DFT (PBEsol) run on carbon (No. 227), Li_i defect, lowest-energy state along the hop path (remark: the same calculation in r2SCAN missed its lab check) finished: ΔV_rel (q = +1, EF = EV) = 5.4 Å^3, V_rel (q = +1, EF = CBM) = 6.2 Å^3
hybrid DFT (HSE06) run on beta-silicon nitride (No. 176), Nb_Si defect, lowest-energy configuration for each charge state (remark: not checked against measurements) finished: ΔV_rel (q = -1, EF = EV) = 11.8 Å^3, V_rel (q = -1, EF = CBM) = 9.6 Å^3
DD-r²SCAN run on 2H-aluminum nitride, B_Al–N_i center, lowest-energy configuration for each charge state (remark: not checked against measurements) finished: defect relaxation volume for q = 0 = 0.2 Å^3, rate of change of formation energy with (001) in-plane biaxial tensile strain at charge 0 = -66 meV/%, minimum ∂E_form/∂ε over orientations, uniaxial tension along [100] with lateral relaxation, charge state 0 = -74 meV/%, strain derivative of the defect formation energy for uniaxial stress along [100] (tensile strain positive), charge state 0, maximum over defect orientations = 78 meV/%
DFT (PBEsol) run on B2 nickel monoaluminide, S_Ni defect (remark: not checked against measurements) finished: defect relaxation volume = 6.6 Å^3, rate of change of formation energy with (001) in-plane biaxial tensile strain = -50 meV/%, dE_f/dε (uniaxial stress ∥ [100], tensile ε > 0) = -15 meV/%
DFT (r2SCAN) run on Ni2Si (Pnma), Ti on Ni's site, the 4c Ni site whose nearest neighbor is Si at 2.32 Å finished: defect relaxation volume (192-site supercell) = 8.1 Å^3, distance from the point-defect atom to the closest silicon atom = 2.52 Å, net atomic charge of the Ti defect atom from Bader analysis = 1.39 e
RPBE run on rocksalt zirconium nitride (No. 225), V_Zr defect (remark: not checked against measurements) finished: defect relaxation volume = -3.2 Å^3, rate of change of formation energy with (001) in-plane biaxial tensile strain = 75 meV/%, dE_f/dε (uniaxial stress ∥ [100], tensile ε > 0) = 31 meV/%
DFT (r2SCAN) run on m-hafnium oxide, C_O–C_O center, lowest-energy configuration for each charge state (remark: not checked against measurements) finished: ΔV_rel (q = +2, EF = EV) = 2.9 Å^3, V_rel (q = +2, EF = CBM) = 4.6 Å^3, formation energy shift per percent of tensile biaxial (001) strain, q = +2, at EF = EV = -78 meV/%, strain coefficient of the formation energy for uniaxial stress along [100], tension positive, charge state q = +2, EF = VBM = -10 meV/%
DD-r²SCAN run on 3C-silicon carbide (No. 216), N_i defect, lowest-energy configuration for each charge state (remark: not checked against measurements) finished: ΔV_rel (q = +2, EF = EV) = 10.1 Å^3, V_rel (q = +2, EF = CBM) = 9.5 Å^3, lower bound over defect orientations of the formation energy change per unit tensile biaxial strain in the (001) plane, charge +2, Fermi level at VBM = -260 meV/%, max. slope of formation energy vs. (001) biaxial tensile strain across orientational variants of the defect, q = +2, EF = VBM = -78 meV/%, dE_f/dε for uniaxial stress ∥ [110] (ε > 0 in tension, q = +2, EF = E_VBM, min. over orientations) = -138 meV/%, upper limit over orientations of the formation energy vs. tensile strain slope, uniaxial stress along [110], charge +2, Fermi energy at the valence band edge = -32 meV/%